Fe adatom on a free-standing graphene monolayer with one missing C atom, at the highest point of the minimum-energy path through the sheet / r2SCAN+rVV10 (remark: the spin state depends on the k-mesh; an electronic state is unsure) / Hirshfeld magnetic moment of Fe 1.19 μ_B / total magnetic moment 1 μ_B
single Fe atom on freestanding pristine monolayer 1T-PtSe2, at the highest point of the minimum-energy path through the sheet / r2SCAN+rVV10 (remark: the spin state depends on the k-mesh) / Hirshfeld magnetic moment of Fe 3.48 μ_B / total magnetic moment 4 μ_B